First-principles data

monoclinic PdPt₅Se₁₂ (space group #12), Br at the Se position (site 4 of 4), 1/24 substitution / HSE06+D3(BJ) / D(E) averaged from about 0.4 eV below to about 0.4 eV above E_F: 0.115 states/eV per atom
cubic Ga₂In (space group #227), Hg at the In position, 1/8 substitution / hybrid DFT (HSE06) (remark: doubtful) / D(E) averaged from about 0.4 eV below to about 0.4 eV above E_F: 0.406 states/eV per atom
A15 RhNb₃, Sb at the Rh position, 1/8 substitution / DFT (r2SCAN) / D(E) averaged from about 0.4 eV below to about 0.4 eV above E_F: 0.834 states/eV per atom
triclinic Ga₅In₂GeP₂Sb₆ (space group #1), dopants on nearby sites / hybrid DFT (HSE06) / D(E) averaged from about 0.4 eV below to about 0.4 eV above E_F: 0.059 states/eV per atom
trigonal Rh₂SrO₆ (space group #162), neutral native O interstitial, supercell size: 27 atoms / r2SCAN+D3(BJ)-ATM / D(E) averaged from about 0.4 eV below to about 0.4 eV above E_F: 0.359 states/eV per atom / spin polarization near E_F: -51.03 % / net spin magnetisation per cell: 11.98 Bohr magnetons / largest atomic spin magnetic moment: 0.959 Bohr magnetons
A15 PtTi₃ / optB88-vdW / D(E) averaged from about 0.4 eV below to about 0.4 eV above E_F: 1.270 states/eV per atom
orthorhombic Pd₂Y₇Se₂ (space group #44) / DFT (r2SCAN) / D(E) averaged from about 0.4 eV below to about 0.4 eV above E_F: 0.826 states/eV per atom
MnCoSi2 (space group P4/mmm) / DFT (r2SCAN) / D(E) averaged from about 0.4 eV below to about 0.4 eV above E_F: 0.273 states/eV per atom